Calculated properties

r2SCAN+rVV10 gives CdAlSbS (R3m) a V/N of 27.0 Å³/atom.

r2SCAN predicts that Zr3TaCN3 (P4/mmm) has a V/N of 11.8 Å³/atom.

r2SCAN gives K2CoCuH6 (Fm-3m) a V/N of 10.1 Å³/atom.

r2SCAN gives Cr3Zn2C (P4132) (no spin) a V/N of 10.9 Å³/atom.

r2SCAN gives Sr6TlPb (Pmm2) (no spin) a V/N of 41.1 Å³/atom.

r2SCAN predicts that Ag5Sn (R32) has a V/N of 18.2 Å³/atom.

r2SCAN+rVV10 gives CoTeCl (C2/m) a V/N of 21.4 Å³/atom.

r2SCAN gives LiOs2Si2 (I4/mmm) a V/N of 15.8 Å³/atom.

r2SCAN+rVV10 gives CrSeCl (F-43m) a V/N of 21.6 Å³/atom.

r2SCAN predicts that LiYSbAs (P4/nmm) has a V/N of 21.9 Å³/atom.

r2SCAN+rVV10 predicts that Y3Pb2Ge3 (Cmcm) has a V/N of 24.2 Å³/atom.

r2SCAN predicts that La3PbC (Pm-3m) has a V/N of 28.9 Å³/atom.